Computed values

Compound, System, Theory, Remark, Result
"hydroxylated (101) surface of α-cristobalite SiO₂, 4.9 OH nm⁻², all single silanols", "reaction O-H* + Co(iPr-amd)2 → O-Co(iPr-amd)* + HiPr-amd (first ligand exchange; iPr-amd = N,N'-diisopropylacetamidinato), 1.63 nm² cell", r²SCAN+rVV10, its electronic state is in doubt, "ΔE_ZPE of the intrinsic activation barrier (adsorbed state → TS) -0.06 eV; ΔE_ZPE of adsorption, prior to reaction 0.04 eV"
"Ge(111), with one H on each top Ge atom", "etch step (*Ge)GeBr3 + Br(g) → *Ge• + GeBr4(g) (Br• breaking the last Ge-Ge back bond; once the site has reacted with 2 HBr), 1.25 nm² cell", r²SCAN+rVV10, its electronic state is in doubt, change in zero-point energy from the adsorbed state to the transition state 0.00 eV
β-Si₃N₄(0001) slab capped with 6.0 OH/nm² and 6.0 NH/nm², "etch step (*N)2(*NH)Si(OH) + H2O(g) + H2O(g) → (*N)(*NH)Si(OH)2 + *NH + H2O(g) (H2O breaking the Si-N back bond (to *N), with a second H2O as the proton's relay), 1.50 nm² cell", r²SCAN+rVV10, "the surface is metastable, as it has a lower form", vibrational zero-point correction to ΔE‡ with respect to the pre-reaction adsorption complex -0.09 eV; ΔE_ZPE of the transition state vs. separated reactants 0.10 eV; zero-point energy correction to the co-adsorption energy of the two reactant molecules 0.20 eV; ΔE_ZPE (separated reactants → separated products) 0.12 eV
dimer-reconstructed Si(100)-(2×1) surface with each dimer atom capped by one Cl, "etch step (*Si)2(*SiCl)SnCl + Cl(g) → Sn-Cl-Si, with the radical bridging the two atoms whose bond has parted (Cl• breaking the Sn-Si back bond, from the Sn side; Sn in place of the reacting Si atom), 1.18 nm² cell", r²SCAN+rVV10, its electronic state is in doubt; other bonds change too; the saddle may be that of another motion, zero-point correction to the activation barrier (from an intermediate) -0.01 eV
clean monoclinic HfO₂(-111), "reaction WF5* → WF4* + F* (further dissociation; following WF6 → WF5* + F*; the grafted W is bonded to two O of the surface), 1.31 nm² cell", r²SCAN+rVV10, the saddle may be that of another motion, zero-point vibrational energy correction to the barrier height -0.01 eV
bare wz-ZnO(10-10) slab, "etch step CH2F2(g) → CH2F (on 1 O and 1 Zn) + F (on 1 Zn), with the surface's Zn-O formed, and Zn-O parted (CH2F2 breaking its C-F bond), 1.34 nm² cell", r²SCAN+rVV10, -, "vibrational zero-point correction to ΔE‡ with respect to the pre-reaction adsorption complex -0.05 eV; ΔE_ZPE of the transition state vs. separated reactants -0.02 eV; ΔZPE_ads (before reaction) 0.04 eV; ΔZPE of reaction, from isolated reactants to product -0.01 eV"